{"formula": "Co₃Ni₃PdPt", "sg": "Fmmm", "xc": "r2SCAN", "average distance from Pd to its 12 nearest neighbors [Å]": 2.570}
{"formula": "Ag₃Pd₅", "sg": "Imm2", "xc": "r2SCAN", "average distance from Pd to its 12 nearest neighbors [Å]": 2.810}
{"formula": "Fe₄Ni₇Pd", "sg": "Cmmm", "xc": "PBEsol", "average distance from Pd to its 12 nearest neighbors [Å]": 2.533}
{"formula": "Co₅Pd₃", "sg": "Amm2", "xc": "PBEsol", "average distance from Pd to its 12 nearest neighbors [Å]": 2.593}
{"formula": "CuIr₄Pd₃", "sg": "C222", "xc": "r2SCAN", "average distance from Pd to its 12 nearest neighbors [Å]": 2.712}
{"formula": "NiPd₂V₄", "sg": "Cmmm", "xc": "r2SCAN", "average distance from Pd to its 12 nearest neighbors [Å]": 2.634}
{"formula": "Co2Pd5AuNi6", "sg": "C2", "xc": "PBEsol", "average distance from Pd to its 12 nearest neighbors [Å]": 2.649, "average distance from Au to its 12 nearest neighbors [Å]": 2.702}
{"formula": "AgGePd₂Si₂Y₃", "sg": "Amm2", "xc": "r2SCAN", "average distance from Pd to its 12 nearest neighbors [Å]": 3.000}
{"formula": "WPd7Pt", "sg": "Imm2", "xc": "r2SCAN", "average distance from Pd to its 12 nearest neighbors [Å]": 2.770}
{"formula": "CoFe₅PdPt₃", "sg": "Pmm2", "xc": "r2SCAN", "average distance from Pd to its 12 nearest neighbors [Å]": 2.695}
{"formula": "Co₃Fe₂NiPd₂", "sg": "P1̄", "xc": "PBEsol", "average distance from Pd to its 12 nearest neighbors [Å]": 2.565}
{"formula": "Mo2W2Pd7Pt", "sg": "Pmm2", "xc": "r2SCAN", "average distance from Pd to its 12 nearest neighbors [Å]": 2.764}